With r2SCAN, we obtain for MoCo3 in P-6m2 (remark: doubtful) an orbital part of the moment on the most strongly magnetic element of 0.102 Bohr magnetons.
Calculations on TiMnCo2 in P4/mmm, no. 123 with LDA yield an orbital part of the moment on the most strongly magnetic element of 0.033 Bohr magnetons.
Calculations on inverse Heusler Fe2CoSi in F-43m, no. 216 (under biaxial strain of +3% in the (001) plane, other dimensions fixed) with PBEsol yield an orbital part of the moment on the most strongly magnetic element of 0.034 Bohr magnetons, a strain energy per atom of 28.61 meV/atom and an average in-plane stress (tensile positive) of 13.68 GPa.
With LDA, we obtain for Mn2FeGa in P4/mmm, no. 123 an orbital part of the moment on the most strongly magnetic element of 0.052 Bohr magnetons.
Calculations on quaternary Heusler CrFeCoGe in F-43m (+1.6% biaxial strain in the (001) plane) with LDA yield an orbital part of the moment on the most strongly magnetic element of -0.006 Bohr magnetons, a strain energy per atom of 2.038 meV/atom and an average in-plane stress (tensile positive) of 1.803 GPa.
With r2SCAN, we obtain for Sc2FeCo3 in R-3m, no. 166 (biaxial ε_∥ = -0.8%, (0001) plane) (remark: doubtful) an orbital part of the moment on the most strongly magnetic element of 0.038 Bohr magnetons, a strain energy per atom of 1.549 meV/atom and an average in-plane stress (tensile positive) of -2.044 GPa.
Calculations on RhCo2Ni in Pmm2, no. 25 (biaxial ε_∥ = +1.5%, (001) plane) with LDA yield an orbital part of the moment on the most strongly magnetic element of 0.081 Bohr magnetons, a strain energy per atom of 6.906 meV/atom and an average in-plane stress (tensile positive) of 6.704 GPa.
With PBEsol, we obtain for FePd2Ni in I4/mmm an orbital part of the moment on the most strongly magnetic element of 0.072 Bohr magnetons.
Calculations on FeCoGa in I4mm with WC yield an orbital part of the moment on the most strongly magnetic element of 0.071 Bohr magnetons.
With PBEsol, we obtain for MgCoIrSn in F-43m, no. 216 (biaxial ε_∥ = +3%, (110) plane) an orbital part of the moment on the most strongly magnetic element of 0.013 Bohr magnetons, a strain energy per atom of 21.22 meV/atom and an average in-plane stress (tensile positive) of 7.322 GPa.
Calculations on CoNiCu in P3m1, no. 156 with PBEsol yield an orbital part of the moment on the most strongly magnetic element of 0.068 Bohr magnetons.
With r2SCAN, we obtain for MnFe3PtPd in Pmm2, no. 25 (remark: doubtful) an orbital part of the moment on the most strongly magnetic element of 0.048 Bohr magnetons.
With PBEsol, we obtain for TaMnNi2 in I4/mmm an orbital part of the moment on the most strongly magnetic element of -0.007 Bohr magnetons.
Calculations on Mn2FePb3 in Cmmm, no. 65 (at the lattice parameters of Mn2FeSn3) with r2SCAN (remark: doubtful: the run may have ended in a false, metastable or unconverged electronic or spin state) yield an orbital part of the moment on the most strongly magnetic element of 0.048 Bohr magnetons.
Calculations on VFeCoNi in Pmmm with PBEsol (remark: doubtful) yield an orbital part of the moment on the most strongly magnetic element of 0.044 Bohr magnetons, a modulus of rigidity (Hill average) of 134.0 GPa, a Hill-averaged Young's modulus of 337.9 GPa, a Poisson's ratio from the Hill-averaged bulk and shear moduli of 0.261, a polycrystalline longitudinal sound velocity of 6.913 km s⁻¹ and a transverse elastic wave velocity in the polycrystal of 3.934 km s⁻¹.
With r2SCAN, we obtain for TiCrAl6 in P4/mmm, no. 123 (remark: doubtful) an orbital part of the moment on the most strongly magnetic element of -0.003 Bohr magnetons.
Calculations on D03-ordered Fe3Al (biaxial ε_∥ = -1%, (111) plane) with r2SCAN (remark: doubtful) yield an orbital part of the moment on the most strongly magnetic element of 0.051 Bohr magnetons, a strain energy per atom of 2.160 meV/atom and an average in-plane stress (tensile positive) of -3.093 GPa.
Calculations on FePt2Cd in P4/mmm, no. 123 with N12 yield an orbital part of the moment on the most strongly magnetic element of 0.062 Bohr magnetons.
Calculations on Fe3Ge in Fm-3m, no. 225 (+0.5% strain applied along the [111] axis) with PBEsol yield an orbital part of the moment on the most strongly magnetic element of 0.031 Bohr magnetons, a strain energy per atom of 0.309 meV/atom and a σ_uniaxial (tensile > 0) of 1.729 GPa.
Calculations on CoNi2Pd in P4/mmm, no. 123 (biaxial ε_∥ = -2%, (001) plane) with PBEsol yield an orbital part of the moment on the most strongly magnetic element of 0.077 Bohr magnetons, a strain energy per atom of 7.599 meV/atom and an average in-plane stress (tensile positive) of -5.652 GPa.
Calculations on FeCo2Ni9 in P4/mmm with LDA yield an orbital part of the moment on the most strongly magnetic element of 0.058 Bohr magnetons, a Poisson's ratio from the Hill-averaged bulk and shear moduli of 0.302, a polycrystalline longitudinal sound velocity of 6.519 km s⁻¹, a transverse elastic wave velocity in the polycrystal of 3.474 km s⁻¹ and a θ_D from the mean sound velocity of 534.5 K.
With r2SCAN, we obtain for Y3FeGa5 in P-62m, no. 189 (remark: doubtful) an orbital part of the moment on the most strongly magnetic element of 0.177 Bohr magnetons.
Calculations on CoPd in Pmma (-3% biaxial strain in the (001) plane) with PBEsol yield an orbital part of the moment on the most strongly magnetic element of 0.079 Bohr magnetons, a strain energy per atom of 27.71 meV/atom and an average in-plane stress (tensile positive) of -12.19 GPa.
With rVV10, we obtain for HfCr4Al3 in P4/mmm, no. 123 an orbital part of the moment on the most strongly magnetic element of -0.033 Bohr magnetons, a Poisson's ratio from the Hill-averaged bulk and shear moduli of 0.236, a polycrystalline longitudinal sound velocity of 6.105 km s⁻¹, a transverse elastic wave velocity in the polycrystal of 3.588 km s⁻¹ and a θ_D from the mean sound velocity of 481.6 K.
Calculations on VMn2Si in P4/mmm, no. 123 (under biaxial strain of +3% in the (001) plane, other dimensions fixed) with WC yield an orbital part of the moment on the most strongly magnetic element of 0.017 Bohr magnetons, a strain energy per atom of 33.84 meV/atom and an average in-plane stress (tensile positive) of 15.37 GPa.
Calculations on MnAgCuAl in F-43m, no. 216 (biaxial ε_∥ = +1%, (001) plane) with PBEsol yield an orbital part of the moment on the most strongly magnetic element of 0.002 Bohr magnetons, a strain energy per atom of 0.170 meV/atom and an average in-plane stress (tensile positive) of 0.386 GPa.
With LDA, we obtain for full-Heusler MnFe2Si (biaxial ε_∥ = -1%, (001) plane) an orbital part of the moment on the most strongly magnetic element of 0.015 Bohr magnetons, a strain energy per atom of 0.384 meV/atom and an average in-plane stress (tensile positive) of -1.097 GPa.
Calculations on WMn2Al in P4/mmm, no. 123 (at the lattice parameters of WMn2In) with PBEsol yield an orbital part of the moment on the most strongly magnetic element of 0.031 Bohr magnetons.
Calculations on Rh3Co in Pm-3m (+1.5% uniaxial strain along [110], other dimensions held) with PBEsol yield an orbital part of the moment on the most strongly magnetic element of 0.088 Bohr magnetons, a strain energy per atom of 3.717 meV/atom and a σ_uniaxial (tensile > 0) of 6.673 GPa.
With LDA, we obtain for full-Heusler MnCo2Al an orbital part of the moment on the most strongly magnetic element of 0.026 Bohr magnetons.
With PBEsol, we obtain for TiTaFeCo in F-43m, no. 216 (under biaxial strain of -3% in the (001) plane, other dimensions fixed) an orbital part of the moment on the most strongly magnetic element of 0.048 Bohr magnetons, a strain energy per atom of 39.76 meV/atom and an average in-plane stress (tensile positive) of -15.77 GPa.
Calculations on bcc Fe in Im-3m, no. 229 (biaxial ε_∥ = +1%, (110) plane) with LDA yield an orbital part of the moment on the most strongly magnetic element of 0.056 Bohr magnetons, a strain energy per atom of 2.945 meV/atom and an average in-plane stress (tensile positive) of 4.510 GPa.